Simulation summary

monoclinic HfO2, complex of titanium replacing hafnium and zirconium replacing hafnium, charge -1, spin 1/2, about C1 symmetry, nucleus: Zr with 7 O at 2.03 to 2.29 Å, part of the defect, 3.85 Å from the atom with the most spin by DD-PBE0 on HSE06 geometries => Voronoi spin population of the atom 0.004 electrons